First-principles data

Formula  Symmetry  Case  Method  Remark  Result
amorphous phase of InGaZnO4 (270 K/ps quench)  -  O atom (of a hydroxyl; neighbours Ga at 1.85 Å (which has 4 O), In at 2.21 Å (5 O); H at 0.967 Å; 0.97 Å from the defect) at interstitial H (charge +1; as a hydroxyl; nearest metals Ga at 2.5 Å, In at 2.7 Å, Zn at 3.0 Å, In at 3.2 Å and Ga at 3.6 Å)  r2SCAN ΔSCF  a learned potential made the glass; without the cell's charged background, about 0.2 eV higher per unit of positive charge  O 1s binding energy relative to the average for oxygen in the defect-free film 2.11 eV
a-SiO2 with a surface OH coverage of 4.1 per nm²  -  reaction O-[C4H12NSi]* + Zr(NMe2)4 → O-Zr(NMe2)3* + [C4H12NSi]NMe2 (Zr(NMe2)4 = tetrakis(dimethylamido)zirconium) at a full inhibitor layer of bis(dimethylamino)dimethylsilane (bound by SiMe2(NMe2)2 + H* → SiC4H12N* + C2H7N; 2.1 per nm²), 1.45 nm² supercell  r2SCAN+rVV10  not checked against measurements; one patch of a glass that a learned potential made; the slab has a lower form  ΔE_r for forming the adsorbed products from the non-interacting reactants 0.18 eV; ΔE_rxn (separated reactants → separated products) -0.27 eV
gas-phase ligand exchange RuCp2 + AlH3 → RuHCp + AlH2Cp  -  -  ωB97M-V//ωB97X-D3(BJ)  not checked against measurements; one step's saddle wasn't found in DFT  ΔH_TS (298 K, singlet, step 1 of 2, vs. separated reactants) 73.3 kJ mol⁻¹
gas-phase ligand-exchange reaction SiCl4 + SiH4 → SiHCl3 + SiH3Cl  -  -  transition-state theory with Eckart tunneling on r2SCAN-D4//ωB97X-D3(BJ)  not checked against measurements  log10(k_∞/cm³ molecule⁻¹ s⁻¹) at 100 °C -37.8; log10(k_∞/cm³ molecule⁻¹ s⁻¹) at 200 °C -32.5; log10(k_∞/cm³ molecule⁻¹ s⁻¹) at 300 °C -29.1; log10(k_∞/cm³ molecule⁻¹ s⁻¹) at 400 °C -26.6
diamond cubic Si  Fd-3m  Mn migration by the interstitial mechanism, path: the lowest for long-range travel, charge +1  r²SCAN  -  activation barrier for hopping 0.61 eV
gaseous WSF  -  name: fluorosulfidotungsten  r2SCAN-D4//ωB97X-D3(BJ)  not checked against measurements; a ground state's spin is unsure  electron affinity E(optimized neutral) − E(optimized anion) 1.59 eV; VDE (anion) 1.69 eV
P42/nmc-phase Hf0.5Zr0.5O2 whose cation sites are 3.12% Ta and whose anion sites are 1.56% N  -  fully relaxed Zr16Hf15TaO63N supercell, one special quasi-random structure  r2SCAN+rVV10  -  effective coordination number of O 3.3; d_mean(O), bond length 2.142 Å; effective coordination number of N 2.9; d_mean(N), bond length 2.054 Å
Mo self-diffusion along the coincidence interface of Mo(110) with Ti(0001)  -  surface cell ratio 15:14, misorientation 0.4°, Ti strain ε1 = 1.4%, ε2 = -0.6%  r²SCAN  this method missed its lab check; an idealized interface; may depend on the cell's width; metastable, as the host can rebuild around the defect; the interface's composition is only metastable; not relaxed in its magnetic state  energy barrier for migration of molybdenum self-interstitials parallel to [-111] 6.75 eV; energy barrier for migration of molybdenum self-interstitials parallel to [1-12] 6.31 eV